Computed values

Within PBEsol+D3(BJ), a Sb-on-Sn substitution (Sb_Sn) in SnSeTe (Pnma, #62) (1 in every 8 substituted) is found to have a density of states within about 0.4 eV of the Fermi level of 0.312 states/eV per atom.